Simulation summary

[BLYP] In₂AgAu₂Pd (R3m): theoretical band gap = 0.00 eV
[r2SCAN] IrLi₂NaH₆ (P3̄m1): theoretical band gap = 3.70 eV
[HSE03] Pd₁₈W₂MgLi₃ (I4mm): theoretical band gap = 0.00 eV
[HSE06@PBE] c-Zr3N4 (I-43d): theoretical band gap = 1.82 eV [lab value: band gap 1.6 eV (cubic Th3P4 type, direct; spectroscopy combined with theory, soft X-ray spectroscopy)]
[rev-vdW-DF2] CdSn₂O₃ (P2₁/m), at the lattice parameters of Sn₂ZnO₃: theoretical band gap = 0.00 eV
[HSE06] Ru₂Ge₃ (R3̄c), (101̄0) in-plane biaxial strain of +1%, no out-of-plane cell relaxation: theoretical band gap = 0.91 eV [lab value: unstrained Ru2Ge3 (tetragonal (high-temperature), P-4c2): band gap 0.34 eV (high-temperature phase, from resistivity, resistivity vs temperature)]
[PBEsol+DMFT] CrW₂V₅ (I4/mmm), at 12 GPa: theoretical band gap = 0.00 eV
[CAM-B3LYP] Al₂LuYO₆ (P3̄m1), at the lattice parameters of YLuSc₂O₆: theoretical band gap = 7.61 eV
[HSEsol] CoMo₂ (I4/mcm), ε_[110] = -1.5%, uniaxial: theoretical band gap = 0.00 eV
[HSE06] Ga₂CuAgTe₃Se (P1), P1 configuration, 67% heteroatomic pairs: theoretical band gap = 1.21 eV
[PBEsol] anti-CdCl2-type Y₂C, [112̄0], [0001] shear strain component = +2.25%: theoretical band gap = 0.00 eV [lab value: unstrained Y2C (R-3m): band gap 0 eV (metallic, no gap)]
[LDA] NaLaNiCuAs2 (P-6m2), -0.8% biaxial strain in the (0001) plane: theoretical band gap = 0.00 eV